First-principles data

formula & symmetry & system & functional & result \\
\hline
V₄AlGeC₂ & P6̄m2, no. 187 & - & r²SCAN & net magnetic moment μ 0.00 μB/atom \\
Cu₂Mg(PO₄)₂ & P1, no. 1 & - & Meep, on r2SCAN+U with the gap of HSE06 & wire-grid polarizer extinction ratio at 248 nm 4.6 dB; wire-grid transmittance T at λ = 248 nm 71 % \\
MnAuSn & F-43m & (311) surface & r²SCAN & surface energy σ 1.08 J/m2 \\
AgCuCdSiTe₄ & I4̄, no. 82 & - & Boltzmann equation in r2SCAN+rVV10 & anisotropy factor κ_lat(max)/κ_lat(min) at T = 300 K from the BTE with the r2SCAN meta-GGA 1.20; smallest principal value of the lattice thermal conductivity tensor at 300 K from the Boltzmann transport equation with r²SCAN 1.75 W/m-K; mean phonon Γ/ω (r2SCAN+vdW, 300 K) 3.0 %; lattice thermal conductivity (κ_xx + κ_yy + κ_zz)/3 at 300 K (r2SCAN, BTE) 1.98 W/m-K \\
Zr₂CO & C2/c, no. 15 & - & r²SCAN & 300 K resistivity of 8-nm-wide square nanowires from r2SCAN, corrected for spin-orbit interaction where applicable 26.8 μΩ·cm; electron Drude lifetime τ_D at T = 300 K from r2SCAN, with spin–orbit correction if any 8.1 fs; ρ_ph(77 K) from Ziman's formula (r2SCAN, with any SOC correction) 2.06 μΩ·cm; ħω_p (r2SCAN, incl. any SOC correction) 4.98 eV; relative increase in electron-phonon resistivity with temperature at 300 K in r²SCAN (spin-orbit correction included, if any) 0.429 % per K; resistivity anisotropy ρ_max/ρ_min (r2SCAN, with any spin-orbit correction) 3.34 \\
La2Pt4Cu3 & Cmce & - & r²SCAN & K_0 132 GPa \\
Sr2BiScO6 & P21/c & - & perturbation theory (r2SCAN) & AMSET input high-frequency relative permittivity 4.4 \\
MgV₂Mo₂S₈ & Imm2, no. 44 & - & r²SCAN & net magnetic moment μ 0.00 μB/atom \\